Si: the Si(001) surface with 1 Cl, 1 F and 2 H added, structure 48e024 by r²SCAN → energy relative to the starting structure -2.92 eV